Simulation summary

compound; system; functional; remark; shortest Cl(adsorbate)–Hf(surface) bond length [angstrom]; largest Cl(adsorbate)–Hf(surface) bond distance [angstrom]; vertical distance above the highest heavy atom of the adsorbate-free surface [angstrom]
bare monoclinic HfO2(-111); Cl atom (bonded to 2 Hf of the surface) of reacted SiH3Cl (split into SiH3 (on O) and Cl (on Hf)), coverage 0.76 per nm²; r²SCAN+rVV10; other products may be lower; 2.54; 3.03; 0.9